Benchmark for SnSe (Pnma)

### Formation energy
| source | value | notes |
|---|---|---|
| HSE06+D3 | -0.507 eV/atom | calculated |
| expt. | -21.7 kcal/mol, or -0.471 eV/atom | formation enthalpy, 298 K, hot-zone calorimetry |

### Lattice thermal conductivity at 300 K
| source | value | notes |
|---|---|---|
| Boltzmann equation in r²SCAN+rVV10 | 1.75 W/(m K) | calculated |
| expt. | 1 W/(m K) | thermal conductivity, polycrystal, 300 K, total |
| expt. | 0.65 W/(m K) | thermal conductivity, polycrystal, 300 K, total |
| expt. | 0.02 W/(cm K), or 2 W/(m K) | thermal conductivity, orthorhombic distorted rock salt, 300 K |

### Density
| source | value | notes |
|---|---|---|
| vdW-DF-cx | 6.31 g/cm³ | calculated |
| HSE06+D3 | 6.51 g/cm³ | calculated |
| PBEsol | 6.389 g/cm³ | calculated |
| expt. | 6.18 g/cm³ | orthorhombic distorted rock salt, 300 K |
| expt. | 6.13 g/cm³ | - |